{"formula": "GeSi₃O₈", "sg": "Cmmm", "case": "Ag-on-Si substitution (Ag(Si)) (site 2 of 2), sublattice concentration 1/6", "xc": "DFT-PBE", "computed maximum gap around the Fermi energy [eV]": 1.991, "computed highest occupied to lowest unoccupied eigenvalue gap [eV]": 0.000}
{"formula": "LiCaH3", "sg": "Pm-3m", "xc": "DFT-PBEsol", "computed band gap [eV]": 1.1}
{"formula": "1T-RhTe2", "sg": "P-3m1", "case": "Br substituting for Te, 1 in 18", "xc": "PBE+D3(BJ)", "average DOS within approximately ±0.4 eV of the Fermi level [states/eV per atom]": 0.473}
{"formula": "GaAl₂N₂As(100) surface", "sg": "I4̄m2", "case": "d_slab = 6.8 Å", "xc": "DFT (LDA)", "average nearest-neighbor distance ⟨dNN⟩ [angstrom]": 1.953, "vertical distance between the film's topmost and bottommost nuclei [angstrom]": 5.706, "smallest interatomic separation [angstrom]": 1.831}
{"formula": "CuAu-type LiBi(110) surface", "case": "d_slab = 7.1 Å", "observed": "bulk LiBi (α, L1_0, P4/mmm): band gap 0 eV (a metal, no gap)", "xc": "DFT (LDA)", "computed band gap [eV]": 0.0}
{"formula": "Pb₂HfZrO₆", "sg": "Imm2", "xc": "DFT-PBEsol", "mean atomic volume [Å^3/atom]": 14}
{"formula": "copper", "sg": "Fm3̄m", "case": "substitutional Ag impurity (Ag(Cu)), sublattice concentration 1/27", "xc": "DFT-PBE", "average DOS within approximately ±0.4 eV of the Fermi level [states/eV per atom]": 0.285}
{"formula": "SrMn₂O₄", "sg": "C2/c", "xc": "hybrid DFT (HSE06)", "computed maximum gap around the Fermi energy [eV]": 3.836, "computed highest occupied to lowest unoccupied eigenvalue gap [eV]": 3.836, "largest local spin magnetic moment μ_spin [μ_B]": 3.226}
{"formula": "In₂Ga₂Se₃Te", "sg": "P3m1", "case": "neutral vacancy on the Te sublattice (V(Te)), (0001) biaxial strain ε = -3% (indexed on the ordered crystal's axes), 32 atoms per cell, elemental reference states", "xc": "PET-OMat-S+D3(BJ) (machine-learned potential)", "E_form [eV]": 0.5}
{"formula": "Mo2SSe3", "sg": "P3m1", "case": "N substituting for S, 1 in 4", "xc": "r2SCAN+D3(BJ)", "a-axis lattice constant [angstrom]": 3.254, "lattice parameter c [angstrom]": 12.80, "average distance from the dopant site to its 3 nearest neighbors [angstrom]": 1.999, "change in cell volume per atom [%]": -1.231}
{"formula": "CoNiGe2Si2", "sg": "R-3m", "case": "(11-20) surface, 7.7 Å film", "xc": "DFT-PBE", "average DOS within approximately ±0.2 eV of the Fermi level [states/eV per atom]": 0.439}
{"formula": "gallium telluride", "sg": "R3m", "case": "2D sheet, 3-layer", "observed": "GaTe (C2/m): ionisation energy 4.95 eV", "xc": "DFT (LDA)", "remark": "doubtful", "ionization potential [eV]": 4.9}
{"formula": "Nb₂CN(101̄0) surface", "sg": "R3̄m", "case": "d_slab = 3.6 Å", "xc": "DFT-PBEsol", "average DOS within approximately ±0.2 eV of the Fermi level [states/eV per atom]": 0.486}
{"formula": "MgPb₂Br₆", "sg": "P3̄1m", "xc": "DFT-PBEsol", "K0 [GPa]": 32}
{"formula": "γ-nickel(111) surface", "case": "d_slab = 4.0 Å", "xc": "DFT (LDA)", "average DOS within approximately ±0.2 eV of the Fermi level [states/eV per atom]": 1.852, "spin polarization P close to the Fermi level [%]": -81.49, "largest local spin magnetic moment μ_spin [μ_B]": 0.745}
{"formula": "Zr2CN", "sg": "R-3m", "case": "Hf substituting for Zr, 1 in 14", "xc": "DFT (r2SCAN)", "average DOS within approximately ±0.4 eV of the Fermi level [states/eV per atom]": 0.235}
{"formula": "RuNiAl2", "sg": "Fm-3m", "case": "neutral Ru-on-Ni antisite, 32-atom cell, from the pure elements", "xc": "DFT-PBE", "remark": "doubtful: it includes the strain energy of another functional's geometry", "E_form [eV]": -0.4}
{"formula": "TaNbC₂", "sg": "P6̄m2", "xc": "DFT-PBEsol", "K0 [GPa]": 299}
{"formula": "PdGa5", "sg": "I4/mcm", "case": "neutral Pd vacancy, 24-atom cell, Pd-rich", "xc": "DFT-PBEsol", "E_form [eV]": 2.1}
{"formula": "AgPb", "sg": "Pm-3m", "case": "(110) surface, 10.3 Å film", "xc": "revPBE", "work function [eV]": 4.0}
{"formula": "InGaSbAs(112̄0) surface", "sg": "P3m1", "case": "d_slab = 8.7 Å", "xc": "DFT-PBEsol", "computed band gap [eV]": 0.9}
{"formula": "W₂Mo₂Se₃Te₅", "sg": "Pm", "case": "Bi-on-Te substitution (Bi(Te)) (site 3 of 5), sublattice concentration 1/10", "xc": "PBE+D3(BJ)", "average DOS within approximately ±0.4 eV of the Fermi level [states/eV per atom]": 0.378}
{"formula": "Mg2CdZnO4", "sg": "R-3m", "case": "neutral Cd vacancy, 32-atom cell, from the pure elements", "xc": "SevenNet-0 (machine-learned potential)", "E_form [eV]": 2.8}
{"formula": "Pb₃ZrTi₂O₉", "sg": "P4mm", "case": "neutral vacancy on the O sublattice (V(O)) (site 2 of 6), relative to the pure elements, supercell of 30 atoms", "xc": "DFT-PBE", "remark": "doubtful: it includes the strain energy of another functional's geometry", "E_form [eV]": 5.0}